## SnGeO₄ (010) [#65], 16.4 Å thick film
WC results
remark: doubtful: it includes the strain energy of another functional's geometry
surface energy σ: 1.1 J/m^2

## B2 PdAl [Pm-3m], (110) surface, 8.7 Å film
RPBE results
surface energy σ: 1.0 J/m^2

## Pb₃SSeTe (112̄0) [#156], 8.7 Å thick film
PW91 results
remark: doubtful: it includes the strain energy of another functional's geometry
surface energy σ: 0.2 J/m^2

## In₆P₅As (010) [#8], 12.5 Å thick film
PET-MAD-S 1.6 (machine-learned potential) results
surface energy σ: 0.7 J/m^2

## In₂AsP (112̄0) [#156], 8.4 Å thick film
BLYP results
remark: doubtful: it includes the strain energy of another functional's geometry
surface energy σ: 0.3 J/m^2

## hcp Li (0001), 7.6 Å thick film
rSCAN results
surface energy σ: 0.5 J/m^2

## hexagonal Na₃Sb (0001) [#194], 14.2 Å thick film
revTPSS results
remark: doubtful: it includes the strain energy of another functional's geometry
surface energy σ: 0.3 J/m^2

## VTa₂C₃ (110) [#139], 6.6 Å thick film
PET-MAD-S 1.6 (machine-learned potential) results
surface energy σ: 1.6 J/m^2